DFT results

## BiNiIO<sub>6</sub> (P-31c)
DFT-r2SCAN results
magnitude of the Ni quadrupole coupling constant: 1.76 MHz
highest Ni NQR frequency: 0.878 MHz
V<sub>zz</sub>(I): 2.23 ×10²¹ V/m²
EFG asymmetry (I): 0.00
magnitude of the I quadrupole coupling constant: 37.0 MHz
highest I NQR frequency: 11.1 MHz

## Mg<sub>2</sub>NiIn<sub>2</sub> (I4<sub>1</sub>/amd)
DFT-r2SCAN results
magnitude of the Ni quadrupole coupling constant: 4.66 MHz
highest Ni NQR frequency: 2.33 MHz
V<sub>zz</sub>(In): -11.7 ×10²¹ V/m²
EFG asymmetry (In): 0.09
magnitude of the In quadrupole coupling constant: 218 MHz
highest In NQR frequency: 36.3 MHz